| Crystal | Space group | Case | experiment | Functional | Remark | Result |
|---|---|---|---|---|---|---|
| Mn3B | Cmcm | - | - | r2SCAN | - | chroma C* 3; lightness L* 80; redness a* -1; yellowness b* 3; least plasma energy over polarisations 1.66 eV; ratio of the second-greatest to the greatest of the three principal plasma energies 0.85 |
| chalcopyrite CuGaTe2 | No. 122 | - | electronic permittivity = 8 (chalcopyrite, from refractive index squared) | HSE06+D3 | - | electronic permittivity 9.42; lowest optical vibration at Γ 55 cm⁻¹; highest vibration at Γ, with the longitudinal shift 236 cm⁻¹ |
| rhombohedral Mg2MnSnO6 | No. 146 | - | - | HSE06 | - | calculated least direct gap 4.23 eV; calculated band gap with spin-orbit coupling 4.14 eV |
| orthorhombic GdScO3 | - | - | - | HSE06 | - | calculated band gap 6.18 eV |
| stannite-type Cu2ZnSiTe4 | - | - | - | HSE06 | - | net moment 0.00 μB per atom |
| orthorhombic LaSb3O9 | No. 63 | - | - | r2SCAN | - | density 6.25 g/cm³; energy above competing phases -60 meV/atom; cohesive energy 4.87 eV/atom |
| monoclinic Ga2AlAsTe3 | No. 8 | - | - | a calculation of effective masses (r2SCAN on HSE06's structure, without spin-orbit coupling) | - | holes' distance to the next band at their edge 0.74 eV |
| tetragonal CaGa2Te4 | No. 97 | temperature: 300 | - | r2SCAN+rVV10 | - | lattice thermal conductivity along c at 300 K by the Boltzmann equation in r2SCAN 2.45 W/(m K) |
| TaAs6O12 | R-3 | - | - | r2SCAN | - | shear modulus 13 GPa; Young's modulus 32 GPa |
| LaAsP4 | P21/m | - | - | HSE06 | - | volume 22.9 Å³ per atom |
| orthorhombic Sc2Zn3 | No. 63 | - | - | r2SCAN | the magnetic order is undecided | largest atomic moment 0.24 μB; magnetisation 0.00 T; size of the spin polarisation at Fermi level 0.00 %; lead of parallel spins over the best other order -2 meV per magnetic atom |
| tetragonal TiWZn | No. 129 | - | - | r2SCAN, with independent particles | - | film's extinction coefficient k at 248 nm 3.03; film's refractive index n at 248 nm 2.18 |
| tetragonal Fe5B3(102) surface | No. 140 | - | - | r2SCAN | - | surface energy 2.56 J/m² |
| tetragonal Ta3Pt4(110) surface | No. 139 | - | - | r2SCAN | - | surface energy 2.00 J/m² |
| hexagonal LiBaP | No. 187 | - | - | a thermal average over PBEsol's bands (fitted to HSE06's) | - | electrons' conductivity mass on HSE06's bands 0.255 mₑ |
| trigonal SrMnTeO6 | No. 149 | - | - | r2SCAN, with HSE06's ε∞ | - | highest vibration at Γ, with the longitudinal shift 729 cm⁻¹; static birefringence 0.829 |
| tetragonal Mo2O3 | No. 127 | temperature: 300, grain: 20 | - | r2SCAN+rVV10 | - | share of the heat-carrying phonons' scattering that is by four-phonon collisions at 300 K by the Boltzmann equation in r2SCAN 2.3 %; free path beyond which half of the heat is carried at 300 K by the Boltzmann equation in r2SCAN 62.5 nm |
| ThCoSn | P-62m | - | - | r2SCAN+rVV10 | - | bulk modulus 121 GPa |
| orthorhombic Sr3InP3 | No. 62 | - | - | strained cells' stresses (r2SCAN+rVV10) | - | longitudinal modulus, as AMSET was given it 84 GPa |
| rhombohedral NbTeSe | No. 160 | - | - | r2SCAN | - | density 6.38 g/cm³; energy above competing phases 11 meV/atom; cohesive energy 4.51 eV/atom; states at Fermi level 0.38 per eV per atom |
| scheelite-type NaCeMo2O8 | No. 82 | - | - | r2SCAN+U | - | volume 13.6 Å³ per atom |
| tetragonal Cu8Al(211) surface | No. 139 | - | - | r2SCAN | - | work function 4.47 eV |
| cubic Sc2N | No. 227 | - | - | r2SCAN | - | net moment 0.00 μB per atom |
| orthorhombic HfZrGe4 | No. 38 | - | - | r2SCAN | - | density 8.60 g/cm³; energy above competing phases -1 meV/atom; cohesive energy 5.15 eV/atom; states at Fermi level 0.27 per eV per atom |